First-principles data

crystal  space group  theory  net magnetic moment μ [μ_B/atom]
ZnMnCrTe3  P3m1  r²SCAN+rVV10  0.73